Calculated properties

ordered Hf0.5Ti0.5Si in Pmn21
functional: DFT-r2SCAN
average DOS within approximately ±0.2 eV of the Fermi level: 0.237 states/eV per atom

BAlAsSb in P3m1
functional: DFT (LDA)
average DOS within approximately ±0.2 eV of the Fermi level: 0.246 states/eV per atom
average Fermi velocity: 5.417 10⁵ m/s